formula	symmetry	case	functional	remark	result
orthorhombic TiO(SO4)	No. 62	O monovacancy, site 4a at 0 0 0	HSE06	further charges may be stable; The perfect crystal gains by a distortion that a defect or a carrier set off in another calculation, so it is probably unstable at 0 K, and these numbers are for the undistorted form	(+1/+2) charge transition level above the VBM 2.81 eV; (+1/+2) charge transition level below the CBM 0.90 eV
BaSi4O9	P321	Al on Si's site, site 1a at 0 0 0	r2SCAN with HSE06 band edges	-	(-1/0) charge transition level above the VBM 1.61 eV; (-1/0) charge transition level below the CBM 4.85 eV